a free-standing (011) film of 8 cation layers cut from polar orthorhombic (Pca21) ZrO2, polar axis c, with 2 × (F⁻ added on the positive face and O replaced by F on the negative face) per 38 Å² cell
functional: r²SCAN+rVV10
remark: not checked against measurements; includes the effect of the field from its faces' net charge; it may have no barrier to the lower form; only metastable
excess stress per face along the cell's 5.27 Å edge (positive if tensile): -1.66 N/m
excess stress per face perpendicular to the cell's 5.27 Å edge (positive if tensile): 3.46 N/m
magnitude of the shear excess stress per face along the cell's 5.27 Å edge: 0.02 N/m